First-principles data

| Compound | Symmetry | Functional | Remark | Direct absorption onset at α = 1 μm⁻¹ [eV] | Calculated optical absorption onset relative to Eg [eV] | Direct absorption onset at α = 10 μm⁻¹ [eV] | Direct contribution to the absorption coefficient at 589 nm [per μm] | η_max of an ideal 0.5 μm thick solar cell (direct transitions only) [%] |
|---|---|---|---|---|---|---|---|---|
| trigonal NaTlSO4 | P31c, No. 159 | r2SCAN shifted to the HSE06 gap | - | 5.88 | 0.26 | 6.17 | 0.00 | 0.0 |
| orthorhombic Rb2PbF4 | Pbam, No. 55 | r2SCAN shifted to the HSE06 gap | - | 5.67 | 0.70 | 5.85 | 0.00 | 0.0 |
| monoclinic LiNdP4O12 (neodymium lithium tetraphosphate) | C2/c, No. 15 | r2SCAN shifted to the HSE06 gap | 4f levels left out | 8.33 | 0.21 | 8.57 | 0.00 | 0.0 |
| triclinic C16H16N2O3 | P-1, No. 2 | r2SCAN+rVV10 shifted to the HSE06 gap | - | 3.46 | 0.08 | 3.53 | 0.00 | 1.4 |
| Rb4P2S6·6H2O | P21/c | r2SCAN shifted to the HSE06 gap | - | 4.71 | 0.15 | 4.95 | 0.00 | 0.0 |
| orthorhombic KSrAsO4 | P2_12_12_1, No. 19 | r2SCAN shifted to the HSE06 gap | - | 6.59 | 0.59 | 7.03 | 0.00 | 0.0 |
| tetragonal AgHgF4 | I4/mcm, No. 140 | r2SCAN shifted to the HSE06 gap | - | 2.98 | 0.02 | 3.01 | 0.00 | 2.8 |
| orthorhombic Rb3IO4 | Imm2, No. 44 | r2SCAN shifted to the HSE06 gap | - | 3.61 | 0.04 | 4.51 | 0.00 | 0.8 |
| BaCN2 | Pnma | r2SCAN shifted to the HSE06 gap | - | 5.29 | 0.86 | 5.44 | 0.00 | 0.0 |
| LiHoF4 | I41/a | r2SCAN shifted to the HSE06 gap | 4f levels left out | 10.31 | 0.03 | 10.80 | 0.00 | 0.0 |
| monoclinic NaZnZr2F11 | C2/m, No. 12 | r2SCAN shifted to the HSE06 gap | - | 8.51 | 0.29 | 9.36 | 0.00 | 0.0 |
| tetragonal Rb2KRuOF5 | I4mm, No. 107 | r2SCAN shifted to the HSE06 gap | - | 3.79 | 0.48 | 5.86 | 0.00 | 0.3 |
| trigonal KCdScBr6 | P-31c, No. 163 | r2SCAN+rVV10 shifted to the HSE06 gap | - | 4.29 | 0.01 | 4.63 | 0.00 | 0.0 |
| orthorhombic InTaO4 (indium orthotantalate) | Pnc2, No. 30 | r2SCAN shifted to the HSE06 gap | - | 5.32 | 0.24 | 5.67 | 0.00 | 0.0 |
| RbHSeO4 | P1 | r2SCAN shifted to the HSE06 gap | - | 6.51 | 0.55 | 7.08 | 0.00 | 0.0 |
| tetragonal KTl(HF2)2 | I422, No. 97 | r2SCAN shifted to the HSE06 gap | - | 6.48 | 0.72 | 6.54 | 0.00 | 0.0 |
| Li2O2 | R3m | r2SCAN shifted to the HSE06 gap | - | 4.20 | 0.03 | 6.34 | 0.00 | 0.0 |
| orthorhombic Na2AlF5 | Cmcm, No. 63 | r2SCAN shifted to the HSE06 gap | - | 9.31 | 0.55 | 9.72 | 0.00 | 0.0 |
| trigonal ZnTc2O8 (zinc pertechnetate) | P-3m1, No. 164 | r2SCAN+rVV10 shifted to the HSE06 gap | - | 4.72 | 0.09 | 4.76 | 0.00 | 0.0 |
| hoernesite (Mg3(AsO4)2·8H2O) | - | r2SCAN+rVV10 shifted to the HSE06 gap | - | 6.54 | 0.19 | 7.28 | 0.00 | 0.0 |
| orthorhombic RbSO3F | Pnma, No. 62 | r2SCAN shifted to the HSE06 gap | - | 8.73 | 1.38 | 9.81 | 0.00 | 0.0 |
| monoclinic C9H6O4 | P2_1/c, No. 14 | r2SCAN+rVV10 shifted to the HSE06 gap | - | 3.84 | 0.11 | 4.12 | 0.00 | 0.2 |
| Cs2Cu3VF12 | C2/m | r2SCAN+U shifted to the HSE06 gap | - | 3.56 | 0.27 | 3.76 | 0.00 | 1.2 |
| trigonal Rb3SrCa2Cl9 | P-3m1, No. 164 | r2SCAN+rVV10 shifted to the HSE06 gap | - | 6.52 | 0.28 | 7.32 | 0.00 | 0.0 |
| triclinic MnIn2VCl6 | P-1, No. 2 | r2SCAN+U shifted to the HSE06 gap | - | 4.02 | 0.70 | 4.71 | 0.00 | 0.5 |
| orthorhombic RbAlSe2 | Fddd, No. 70 | r2SCAN+rVV10 shifted to the HSE06 gap | - | 4.21 | 0.64 | 4.63 | 0.00 | 0.0 |
| C6H10N4 | P21/c | r2SCAN+rVV10 shifted to the HSE06 gap | - | 4.05 | 0.21 | 4.11 | 0.00 | 0.0 |
| Rb4I3Cl | Cmmm | r2SCAN+rVV10 shifted to the HSE06 gap | - | 4.92 | 0.11 | 5.90 | 0.00 | 0.0 |
| hexagonal BeS (beryllium monosulfide) | P6_3mc, No. 186 | r2SCAN shifted to the HSE06 gap | - | 6.11 | 1.96 | 6.74 | 0.00 | 0.0 |
| monoclinic RaZr(AsO4)2 | C2/m, No. 12 | r2SCAN shifted to the HSE06 gap | - | 6.31 | 0.47 | 6.80 | 0.00 | 0.0 |
| C7H7BrN2O | P-1 | r2SCAN+rVV10 shifted to the HSE06 gap | - | 3.60 | 0.12 | 3.93 | 0.00 | 1.0 |
| orthorhombic PbClF (lead chloride fluoride) | Pnma, No. 62 | r2SCAN shifted to the HSE06 gap | - | 5.17 | 0.40 | 5.44 | 0.00 | 0.0 |